Q: What does HSE06 hybrid DFT give for W<sub>3</sub>MoRu<sub>2</sub> (P4/mmm, no. 123) (on the lattice of Nb3MoRu2)?
A: The density of states N(E) averaged over approximately E<sub>F</sub> ± 0.2 eV is 0.907 states/eV per atom.